Computed values

AlLaAgIn (space group F-43m) by LDA → longitudinal wave speed cL in a polycrystal 3.282 km/s, S-wave velocity of the polycrystalline material 0.616 km/s, Debye temperature ΘD from the average sound velocity 74.64 K